First-principles data

- ordered Mg0.5Zn0.5O (space group R-3m, no. 166): PET-OMat-S (machine-learned potential) volume 9.9 Å³ per atom